{"compound": "RbAcMg₂S₄", "space_group": "#166", "method": "r²SCAN+rVV10", "formation energy per atom [eV/atom]": -1.82}
{"compound": "Y₂Ir₅P₂", "space_group": "#166", "method": "DFT (r2SCAN)", "formation energy per atom [eV/atom]": -0.86}
{"compound": "GaAlS₃", "space_group": "#9", "method": "DFT (r2SCAN)", "formation energy per atom [eV/atom]": -1.03}
{"compound": "CsKSe", "space_group": "#129", "method": "hybrid DFT (HSE06)", "formation energy per atom [eV/atom]": -1.18}
{"compound": "KLaZr₂S₆", "space_group": "#12", "method": "DFT (r2SCAN)", "formation energy per atom [eV/atom]": -1.95}
{"compound": "Ta₂Os₄IrPt", "space_group": "#139", "method": "DFT-PBE", "formation energy per atom [eV/atom]": -0.34}
{"compound": "Pb₂Th₅O₁₂", "space_group": "#12", "system": "non-spin-polarized", "method": "r²SCAN+rVV10", "formation energy per atom [eV/atom]": -3.53}
{"compound": "Lu₂PdN₂", "space_group": "#129", "method": "DFT (r2SCAN)", "formation energy per atom [eV/atom]": -1.56}
{"compound": "B₇Se₂", "space_group": "#12", "method": "r²SCAN+rVV10", "formation energy per atom [eV/atom]": -0.13}
{"compound": "spinel ZnSc₂S₄", "method": "hybrid DFT (HSE06)", "formation energy per atom [eV/atom]": -1.81}
{"compound": "LuAu₂Sn", "space_group": "#225", "method": "DFT (r2SCAN)", "formation energy per atom [eV/atom]": -0.63}
{"compound": "Cr₃O₄(OH)₂", "space_group": "#12", "method": "r²SCAN+U", "formation energy per atom [eV/atom]": -1.96}
{"compound": "Ac₄Ni₃O₉", "space_group": "#107", "method": "DFT (r2SCAN)", "formation energy per atom [eV/atom]": -2.68}
{"compound": "RbOH", "space_group": "#36", "method": "r²SCAN+rVV10", "formation energy per atom [eV/atom]": -1.46, "experimental value": "RbOH (P21/m): formation enthalpy -98.9 kcal/mol (298 K)"}
{"compound": "LaMnSiN₃", "space_group": "#12", "method": "DFT (r2SCAN)", "formation energy per atom [eV/atom]": -1.07}
{"compound": "LiMg₂Ir₃", "space_group": "#189", "method": "DFT (r2SCAN)", "formation energy per atom [eV/atom]": -0.27}
{"compound": "KBaCu₂Te₄", "space_group": "#107", "method": "DFT (r2SCAN)", "formation energy per atom [eV/atom]": -0.81}
{"compound": "Ba2CeWO6", "space_group": "Fm-3m", "method": "DFT (r2SCAN)", "formation energy per atom [eV/atom]": -3.03}
{"compound": "HfCrGe", "space_group": "P-62m", "method": "DFT-PBE", "formation energy per atom [eV/atom]": -0.42}
{"compound": "MnO2", "space_group": "P2/m", "method": "r²SCAN+U", "formation energy per atom [eV/atom]": -1.82, "experimental value": "MnO2 (amorphous): formation enthalpy -502.5 kJ/mol, or -1.736 eV/atom"}
{"compound": "PdPt3S4", "space_group": "P42/m", "method": "DFT (r2SCAN)", "formation energy per atom [eV/atom]": -0.50}
{"compound": "KBeSb", "space_group": "#187", "method": "DFT (r2SCAN)", "formation energy per atom [eV/atom]": -0.36}
{"compound": "U₃IrPt₂Sn₃", "space_group": "#174", "method": "DFT-PBE", "formation energy per atom [eV/atom]": -0.48}
{"compound": "FrFeF4", "space_group": "P4/mmm", "method": "r²SCAN+U", "formation energy per atom [eV/atom]": -2.81}